Computed values

Ti$_{3}$Co$_{5}$ (Cmmm) was studied in r2SCAN, where its computed bandgap energy equals 0.0 eV.

Within PET-MAD-S 1.6+D3(BJ) (machine-learned potential), CdB$_{2}$C$_{8}$N$_{8}$ (P$\bar{3}$m1) is found to have a wavenumber of the lowest-lying optical phonon at the Brillouin zone centre (negative if imaginary) of 43.90 1/cm.

ScAl$_{3}$S$_{4}$F$_{4}$ (P3m1) (lattice parameters set to Al$_{3}$GaS$_{4}$F$_{4}$ values) was studied in HSE06+D3, where its mean nearest-neighbour distance equals 1.883 angstrom.

Hf$_{4}$TiSe$_{8}$Te$_{2}$ (P3m1) was studied in rev-vdW-DF2, where its formation energy from the elements equals -1.2 eV/atom.

Within rMS-RPBEl, HfMoTa$_{2}$Si$_{4}$ (Pmmm) (remark: doubtful: it includes the strain energy of another functional's geometry) is found to have a formation energy from the elements of -0.2 eV/atom.

LaAuCu$_{4}$ (F$\bar{4}$3m) was studied in PBEsol+U, where its average DOS within approximately ±0.2 eV of the Fermi level equals 0.481 states/eV per atom.

Ni2V2O7 (C2/c) (on the lattice of Zn2V2O7) was studied in HSE06, where its net magnetic moment μ equals 0.4 Bohr magnetons per atom.

SrPdO$_{3}$ (P6$_{3}$/mmc) (lattice parameters set to BaPdO$_{3}$ values) was studied in DD-r²SCANH, where its computed bandgap energy equals 3.7 eV.